Computed values

Calculations on Sn2Bi2Te4S [Cm] with DFT (PBEsol) (remark: doubtful: the cell and its end members may not have kept one structure) yield an alloy formation enthalpy from the Cm parent compounds Sn2Bi2Te5 and Sn2Bi2S5 of 27.30 meV atom⁻¹.
Calculations on monoclinic Sn2Bi2Te2S3 [Cm] with AM05 (remark: doubtful: the cell and its end members may not have kept one structure) yield an alloy formation enthalpy from the Cm parent compounds Sn2Bi2Te5 and Sn2Bi2S5 of 36.38 meV atom⁻¹.